Simulation summary

We ran r2SCAN meta-GGA on CuInMg2Se4 (I-42m) and found that its net magnetic moment is 0.00 μB/atom.
We ran r2SCAN meta-GGA on LaYGa2O6 (C2) and found that its net magnetic moment is 0.00 μB/atom.
We ran r2SCAN meta-GGA on GeNbO (Amm2) (remark: the magnetic order is undecided) and found that its net magnetic moment is 0.01 μB/atom.
When Cu2Se3 (P3m1) is calculated with r²SCAN+rVV10, the net magnetic moment is 0.00 μB/atom.
When CuPdO2 (I41/amd) is calculated with r²SCAN+U, the net magnetic moment is 0.00 μB/atom.
When CaB2TeO6 (Pna21) is calculated with r2SCAN meta-GGA, the net magnetic moment is 0.00 μB/atom.
We ran r2SCAN meta-GGA on Fe3LiNi3P4 (P-6m2) and found that its net magnetic moment is 0.00 μB/atom.
We ran r2SCAN meta-GGA on AlCo2Mn5 (P4/nmm) and found that its net magnetic moment is 0.45 μB/atom.
When beta-O2Re is calculated with r²SCAN+rVV10, the net magnetic moment is 0.00 μB/atom.
When Cu4Pd5Rb6S12 (C2/m) is calculated with r²SCAN+rVV10, the net magnetic moment is 0.00 μB/atom.
We ran r²SCAN+U on CoCuF7Sc (P2_1/c) and found that its net magnetic moment is 0.00 μB/atom.
We ran r2SCAN meta-GGA on CdNiO2 (R-3m) and found that its net magnetic moment is 0.00 μB/atom.
When GeS3 (P1) is calculated with r²SCAN+rVV10, the net magnetic moment is 0.00 μB/atom.
When CFe3Mn (Pm-3m) is calculated with OFR2, the net magnetic moment is 0.63 μB/atom.
We ran r²SCAN+U+rVV10 on F7FeSe (R-3m) and found that its net magnetic moment is 0.00 μB/atom.
When F6NbY (Imm2) is calculated with r2SCAN meta-GGA, the net magnetic moment is 0.00 μB/atom.
We ran r2SCAN meta-GGA on CoIn2Nd (Pmma) (remark: 4f moments left out; the magnetic order is undecided) and found that its net magnetic moment is 0.46 μB/atom.
When F5MnNa5O (R3m) is calculated with r²SCAN+U, the net magnetic moment is 0.00 μB/atom.
We ran r2SCAN meta-GGA on CoN4Ti2Y (P2_1/m) and found that its net magnetic moment is 0.00 μB/atom.
When O6Pt2Te (P31m) is calculated with r2SCAN meta-GGA, the net magnetic moment is 0.00 μB/atom.
We ran r2SCAN meta-GGA on CCo6Mg2 (Fm-3m) and found that its net magnetic moment is 0.79 μB/atom.
We ran r2SCAN meta-GGA on Co2Mg3 (P4_132) and found that its net magnetic moment is 0.62 μB/atom.
When HfO5V2 (Cmcm) is calculated with r²SCAN+U+rVV10, the net magnetic moment is 0.00 μB/atom.
We ran r²SCAN+rVV10 on Cr2GeTe6Zr (Fdd2) and found that its net magnetic moment is 0.60 μB/atom.
When GaMo2Ti (Fm-3m) is calculated with r2SCAN meta-GGA, the net magnetic moment is 0.41 μB/atom.
We ran r2SCAN meta-GGA on Ir2MnGa (Fm-3m) and found that its net magnetic moment is 0.00 μB/atom.
When H8Mn8SnTi11 (C2/m) is calculated with r2SCAN meta-GGA, the net magnetic moment is 0.42 μB/atom.
When AsSbSeTe2 (C2/m) is calculated with r²SCAN+rVV10, the net magnetic moment is 0.00 μB/atom.
We ran r²SCAN+U on CaCu3O12Os4 (Im-3) and found that its net magnetic moment is 0.00 μB/atom.
We ran r²SCAN+U on MgO6VZn4 (C2/m) (remark: the magnetic order is undecided) and found that its net magnetic moment is 0.00 μB/atom.
We ran r2SCAN meta-GGA on Ga2MgP4Si (I-42m) and found that its net magnetic moment is 0.00 μB/atom.
We ran r2SCAN meta-GGA on AlInSn (Pmma) and found that its net magnetic moment is 0.00 μB/atom.